Calculated properties

| formula | system | functional | remark | result |
|---|---|---|---|---|
| model 3 of the SiO$_{2}$/Si(001) interface | O atom (bonded to 2 Si at 1.63 to 1.66 Å with an angle of 130°; 3.4 Å from the defect's centre; 0.8 Å into the amorphous SiO2 from the interface) at a Si dangling bond (backed by three Si) (charge 0; spin moment 1 μB; 0.9 Å into the Si from the interface) in a stack | r2SCAN ΔSCF on HSE06 geometries | atoms' shifts narrowly missed their lab check; one small model of the interface; the mean of any spin-split line | core-level shift (CLS) of O 1s from its mean binding energy inside the pristine (defect-free) amorphous SiO$_{2}$ -1.12 eV |
| HfO2/SiO2 on Si(001) (model 2) | Hf atom (bonded to 7 O at 2.02 to 2.79 Å; 4.2 Å into the amorphous HfO2 from the SiO2/HfO2 interface nearest the channel's upper face) in a stack | PBEsol ΔSCF on HSE06 geometries | atoms' shifts narrowly missed their lab check; one small model of the interface; a final state kept from drawing electrons into an empty level; the frozen core made Hf's shifts 21% too large in test molecules | ΔBE(Hf 4f) vs. the amorphous HfO$_{2}$ interior mean 0.33 eV; Hf 4f BE shift due to initial-state effects, relative to the average BE inside the a-HfO$_{2}$ layer 0.35 eV; final-state (relaxation) component of the Hf 4f chemical shift referenced to the mean peak position inside the amorphous HfO$_{2}$ -0.02 eV |